Simulation summary

[r2SCAN meta-GGA] rhombohedral calcium magnesium antimonide (Ca3MgSb3) (R3c): magnetic moment = 0.00 μB/atom
[r2SCAN meta-GGA] monoclinic bismuth scandium sulfide (BiSc3S6) (P21/m): magnetic moment = 0.00 μB/atom
[r2SCAN meta-GGA] monoclinic Ir2Ru2Si3P (P21/c): magnetic moment = 0.00 μB/atom
[HSE06 hybrid DFT] trigonal hafnium zinc phosphide (HfZnP2) (P3m1): magnetic moment = 0.00 μB/atom